Formula & Case & Theory & Remark & Isotropic component of the ¹⁷⁷Hf hyperfine tensor [MHz] & ¹⁷⁷Hf dipolar HFC A$_{dip}$ (A∥ = A$_{iso}$ + 2A_dip) [MHz] \\
\hline
baddeleyite-type hafnium(IV) oxide & boron substitutional on hafnium (BHf), charge 0, spin 1/2, about C1 symmetry, nucleus: Hf with 7 O at 2.03 to 2.20 Å, 2.18 Å from the atom with the most spin & DD-PBE0 on HSE06 geometries & the isotropic part lacks core polarization & -22.2 & -0.73 \\